Simulation summary

HSE06 on r2SCAN geometries gives a Zn atom (bonded to 5 O; 3.77 Å from the defect) at interstitial H (charge +1; as a hydroxyl; nearest metals In at 2.6 Å, In at 2.7 Å, Ga at 3.0 Å, Ga at 3.0 Å and Zn at 3.4 Å) in a-InGaZnO4 (remark: such values missed their lab check; a learned potential made the glass; the sign means little, as η is near 1) a quadrupole coupling C_Q of ⁶⁷Zn of 28.6 MHz.